Within WC, L12 Ag3Au (space group Pm-3m, No. 221) is found to have a DOS within ~0.2 eV of E_F of 0.256 states/eV per atom, an isotropic shear modulus μ (Hill approximation) of 35.38 GPa, a Young's modulus (Voigt–Reuss–Hill average) of 97.39 GPa, a C11 of 152.6 GPa, a C12 of 120.6 GPa and a C44 of 59.63 GPa.
Within PBE+U, rutile NbO2 is found to have a DOS within ~0.2 eV of E_F of 0.542 states/eV per atom.